Computed values

- face-centered cubic Cs, (110) surface plane, 10.7 Å thin film: DFT (PBEsol) density of electronic states g(E) within roughly 0.2 eV on either side of the Fermi level 1.257 states/eV per atom